DFT results

In2 Mg1 S1 Se1 Te2 (P1) / HSE06 / B0 27 GPa
Cr1 Hf2 N4 Zr1 (Pmmm) / PET-OMat-S (machine-learned potential) / B0 253 GPa
Nb1 Pt3 (I4/mmm) / PBEsol / B0 284 GPa
Y5SnS4 (I4/m) / PBEsol / B0 88 GPa
La2Ni2O5 (P42/m) / PET-MAD-S 1.6 (machine-learned potential) / B0 134 GPa
Sc5AsTe5 (C2/m) / PBEsol / B0 60 GPa
Fe5Ir4 (I4/mmm) / MACE-MPA-0 (machine-learned potential) / B0 196 GPa
O4 Ti1 V1 (Pca21) / PBEsol / B0 209 GPa